{"formula": "tetragonal Sc2Zn2AsSbO2", "sg": "P4mm", "xc": "DFT-r2SCAN", "D_calc [g/cm³]": 5.614, "nearest-neighbor distance averaged over all atoms [Å]": 2.343, "unit-cell parameter a [Å]": 3.845, "cell length c [Å]": 8.991, "average distance from the Sc site to its 4 nearest neighbors [Å]": 2.128}
{"formula": "rock-salt GaN", "sg": "Fm-3m", "case": "+1.5% biaxial strain in the (110) plane", "xc": "DFT-HSE06", "D_calc [g/cm³]": 7.285, "nearest-neighbor distance averaged over all atoms [Å]": 2.114, "minimum first-shell coordination distance d_min of N [Å]": 2.114, "first-shell N bond distance (max.) [Å]": 2.136, "strain along the (110) plane normal [%]": -0.620, "observed": "unstrained GaN (wurtzite, P63mc): density 6.1 g/cm³ (300 K)"}
{"formula": "trigonal YPd2AgGa2", "sg": "P-3m1", "xc": "DFT-r2SCAN", "D_calc [g/cm³]": 8.490, "nearest-neighbor distance averaged over all atoms [Å]": 2.692, "unit-cell parameter a [Å]": 4.390, "cell length c [Å]": 6.434, "average distance from the Ag site to its 14 nearest neighbors [Å]": 2.921}
{"formula": "tetragonal W2Ni4Al3Ge3", "sg": "I4/mmm", "xc": "DFT-r2SCAN", "D_calc [g/cm³]": 9.536, "nearest-neighbor distance averaged over all atoms [Å]": 2.549, "unit-cell parameter a [Å]": 3.817, "cell length c [Å]": 21.55, "average distance from the W site to its 12 nearest neighbors [Å]": 2.786}
{"formula": "orthorhombic Hf3TiC4", "sg": "Pmmm", "xc": "DFT-r2SCAN", "D_calc [g/cm³]": 10.99, "nearest-neighbor distance averaged over all atoms [Å]": 2.265, "unit-cell parameter a [Å]": 3.231, "b lattice parameter [Å]": 4.573, "cell length c [Å]": 6.458, "average distance from the Ti site to its 6 nearest neighbors [Å]": 2.261}
{"formula": "tetragonal KInCl4", "sg": "I-4", "xc": "DFT-r2SCAN", "D_calc [g/cm³]": 2.517, "nearest-neighbor distance averaged over all atoms [Å]": 2.517, "unit-cell parameter a [Å]": 8.048, "average distance from the K site to its 4 nearest neighbors [Å]": 3.226}
{"formula": "ZnCdAl2Cl8", "sg": "P1", "xc": "r2SCAN+D3(BJ)", "D_calc [g/cm³]": 2.725, "nearest-neighbor distance averaged over all atoms [Å]": 2.195, "unit-cell parameter a [Å]": 6.404, "b lattice parameter [Å]": 6.416, "cell length c [Å]": 9.079, "average distance from Cd to its 4 nearest neighbors [Å]": 2.660}
{"formula": "trigonal V2Ru", "sg": "P-3m1", "xc": "DFT-r2SCAN", "D_calc [g/cm³]": 8.518, "nearest-neighbor distance averaged over all atoms [Å]": 2.555, "unit-cell parameter a [Å]": 4.210, "cell length c [Å]": 5.154, "average distance from the V site to its 14 nearest neighbors [Å]": 2.748}
{"formula": "trigonal In6AsSb5", "sg": "P3m1", "xc": "DFT-PBEsol", "D_calc [g/cm³]": 5.661, "nearest-neighbor distance averaged over all atoms [Å]": 2.774, "unit-cell parameter a [Å]": 4.564, "cell length c [Å]": 22.32, "average distance from the In site to its 4 nearest neighbors [Å]": 2.794}
{"formula": "orthorhombic Cu3Au3Ga2", "sg": "Fmmm", "xc": "DFT-r2SCAN", "D_calc [g/cm³]": 12.96, "nearest-neighbor distance averaged over all atoms [Å]": 2.719, "unit-cell parameter a [Å]": 7.394, "average distance from Cu to its 12 nearest neighbors [Å]": 2.756, "average distance from Au to its 12 nearest neighbors [Å]": 2.756}
{"formula": "tetragonal BaCdCuAs2", "sg": "I-4m2", "xc": "DFT-r2SCAN", "D_calc [g/cm³]": 6.511, "nearest-neighbor distance averaged over all atoms [Å]": 2.802, "unit-cell parameter a [Å]": 4.263, "cell length c [Å]": 13.00, "average distance from the Cd site to its 4 nearest neighbors [Å]": 2.639}
{"formula": "CaLaCu2As2", "sg": "P-3m1", "xc": "DFT-r2SCAN", "D_calc [g/cm³]": 6.098, "nearest-neighbor distance averaged over all atoms [Å]": 2.645, "unit-cell parameter a [Å]": 4.153, "cell length c [Å]": 8.313, "average distance from the Cu site to its 3 nearest neighbors [Å]": 2.401}
{"formula": "monoclinic Cu3AuAg8", "sg": "C2/m", "xc": "DFT-r2SCAN", "D_calc [g/cm³]": 10.87, "nearest-neighbor distance averaged over all atoms [Å]": 2.772, "unit-cell parameter a [Å]": 9.366, "b lattice parameter [Å]": 8.490, "cell length c [Å]": 4.884, "β angle of the conventional unit cell [degrees]": 100.2}
{"formula": "Cu4SnPbSe6", "sg": "Cm", "xc": "DFT-r2SCAN", "D_calc [g/cm³]": 6.119, "nearest-neighbor distance averaged over all atoms [Å]": 2.439, "unit-cell parameter a [Å]": 7.001, "b lattice parameter [Å]": 12.29, "cell length c [Å]": 6.995, "β angle of the conventional unit cell [degrees]": 108.0}
{"formula": "BiSbTe3", "sg": "C2/m", "xc": "r2SCAN+D3(BJ)", "D_calc [g/cm³]": 6.877, "nearest-neighbor distance averaged over all atoms [Å]": 3.039, "unit-cell parameter a [Å]": 22.57, "b lattice parameter [Å]": 4.316, "cell length c [Å]": 7.496, "β angle of the conventional unit cell [degrees]": 109.3}
{"formula": "In3Ga2Al2P7", "sg": "I-4m2", "xc": "DFT-r2SCAN", "D_calc [g/cm³]": 3.965, "nearest-neighbor distance averaged over all atoms [Å]": 2.426, "unit-cell parameter a [Å]": 3.990, "cell length c [Å]": 39.70, "average distance from the P site to its 4 nearest neighbors [Å]": 2.450}
{"formula": "monoclinic InGaV2O8", "sg": "C2/m", "xc": "DFT-r2SCAN", "D_calc [g/cm³]": 4.601, "nearest-neighbor distance averaged over all atoms [Å]": 1.761, "unit-cell parameter a [Å]": 8.346, "b lattice parameter [Å]": 5.646, "cell length c [Å]": 6.347, "β angle of the conventional unit cell [degrees]": 90.03}
{"formula": "triclinic BiTeH", "sg": "P-1", "xc": "rVV10", "D_calc [g/cm³]": 6.225, "nearest-neighbor distance averaged over all atoms [Å]": 2.345, "unit-cell parameter a [Å]": 4.336, "b lattice parameter [Å]": 4.337, "cell length c [Å]": 9.584, "average distance from the Bi site to its 4 nearest neighbors [Å]": 3.157}
{"formula": "Nb3CoIr2Al6", "sg": "Cmmm", "xc": "DFT-r2SCAN", "D_calc [g/cm³]": 8.326, "nearest-neighbor distance averaged over all atoms [Å]": 2.594, "unit-cell parameter a [Å]": 4.108, "b lattice parameter [Å]": 12.32, "cell length c [Å]": 6.965, "average distance from Nb to its 12 nearest neighbors [Å]": 2.876}
{"formula": "cubic AgSnSb", "sg": "F-43m", "case": "uniaxial strain ε = +1.5% along [001]", "xc": "DFT-r2SCAN", "D_calc [g/cm³]": 7.297, "nearest-neighbor distance averaged over all atoms [Å]": 2.953, "minimum first-shell coordination distance d_min of Sb [Å]": 2.953, "first-shell Sb bond distance (max.) [Å]": 2.953, "mean ε_trans [%]": -0.519}
{"formula": "monoclinic Na2LaBiTe4", "sg": "P2/m", "xc": "DFT-r2SCAN", "D_calc [g/cm³]": 5.518, "nearest-neighbor distance averaged over all atoms [Å]": 3.204, "unit-cell parameter a [Å]": 7.911, "b lattice parameter [Å]": 4.570, "cell length c [Å]": 7.977, "β angle of the conventional unit cell [degrees]": 109.3}
{"formula": "Y3ScS4", "sg": "Pm-3m", "xc": "DFT-PBEsol", "D_calc [g/cm³]": 4.647, "nearest-neighbor distance averaged over all atoms [Å]": 2.698, "unit-cell parameter a [Å]": 5.397, "average distance from Y to its 6 nearest neighbors [Å]": 2.698, "average distance from Sc to its 6 nearest neighbors [Å]": 2.698}
{"formula": "hexagonal HfTi2", "sg": "P-6m2", "xc": "DFT-r2SCAN", "D_calc [g/cm³]": 8.134, "nearest-neighbor distance averaged over all atoms [Å]": 2.784, "unit-cell parameter a [Å]": 4.711, "cell length c [Å]": 2.913, "average first-shell bond length around the Ti site [Å]": 3.014}
{"formula": "monoclinic ZnGa2SeS3", "sg": "Cm", "xc": "DFT-HSE06", "D_calc [g/cm³]": 4.116, "nearest-neighbor distance averaged over all atoms [Å]": 2.321, "unit-cell parameter a [Å]": 7.412, "b lattice parameter [Å]": 7.505, "cell length c [Å]": 6.592, "β angle of the conventional unit cell [degrees]": 123.3}
{"formula": "AgTaW2Mo4", "sg": "P4/mmm", "xc": "DFT-r2SCAN", "D_calc [g/cm³]": 13.37, "nearest-neighbor distance averaged over all atoms [Å]": 2.745, "unit-cell parameter a [Å]": 4.502, "cell length c [Å]": 6.373, "average distance from the Ag site to its 8 nearest neighbors [Å]": 2.785}
{"formula": "ScHfCuZn", "sg": "P4mm", "xc": "DFT-PBEsol", "D_calc [g/cm³]": 8.581, "nearest-neighbor distance averaged over all atoms [Å]": 2.791, "unit-cell parameter a [Å]": 3.202, "cell length c [Å]": 6.652, "average distance from the Cu site to its 8 nearest neighbors [Å]": 2.781}
{"formula": "tetragonal GdIrSi3", "sg": "I4mm", "xc": "DFT-PBEsol", "D_calc [g/cm³]": 8.510, "nearest-neighbor distance averaged over all atoms [Å]": 2.480, "unit-cell parameter a [Å]": 4.164, "cell length c [Å]": 9.760, "average distance from the Gd site to its 17 nearest neighbors [Å]": 3.206}
{"formula": "orthorhombic Pb3S2Se", "sg": "Cmcm", "xc": "DFT-PBEsol", "D_calc [g/cm³]": 6.558, "nearest-neighbor distance averaged over all atoms [Å]": 2.816, "cell length c [Å]": 6.011, "average distance from the Pb site to its 4 nearest neighbors [Å]": 2.917}
{"formula": "Ag2Bi2SeTe3", "sg": "C2/m", "xc": "DFT-r2SCAN", "D_calc [g/cm³]": 7.914, "nearest-neighbor distance averaged over all atoms [Å]": 2.913, "unit-cell parameter a [Å]": 14.49, "b lattice parameter [Å]": 4.397, "cell length c [Å]": 7.369, "β angle of the conventional unit cell [degrees]": 101.7}
{"formula": "Ti3InN", "sg": "Pm-3m", "case": "+1.5% uniaxial strain along [001]", "xc": "DFT-r2SCAN", "D_calc [g/cm³]": 6.206, "nearest-neighbor distance averaged over all atoms [Å]": 2.254, "minimum first-shell coordination distance d_min of In [Å]": 2.931, "first-shell In bond distance (max.) [Å]": 2.966, "mean ε_trans [%]": -0.868, "observed": "unstrained Ti3InN (cubic, Pm-3m): density 6.15 g/cm³ (X-ray density)"}
{"formula": "orthorhombic HfSn2GeO8", "sg": "Cmm2", "xc": "DFT-r2SCAN", "D_calc [g/cm³]": 7.420, "nearest-neighbor distance averaged over all atoms [Å]": 1.968, "unit-cell parameter a [Å]": 6.621, "b lattice parameter [Å]": 6.662, "cell length c [Å]": 6.256, "average distance from the Sn site to its 6 nearest neighbors [Å]": 2.065}
{"formula": "monoclinic Cu2CdSnS2Te2", "sg": "C2", "xc": "DFT-r2SCAN", "D_calc [g/cm³]": 5.538, "nearest-neighbor distance averaged over all atoms [Å]": 2.432, "unit-cell parameter a [Å]": 12.96, "b lattice parameter [Å]": 5.898, "cell length c [Å]": 5.920, "β angle of the conventional unit cell [degrees]": 116.1}